DFT results

With MS2, we obtain for Sn2PbP2Se6 (space group P-3) (remark: doubtful: it includes the strain energy of another functional's geometry) a mixing energy relative to Sn₃P₂Se₆ and Pb₃P₂Se₆ in the P3̄ structure of 5.076 meV per atom.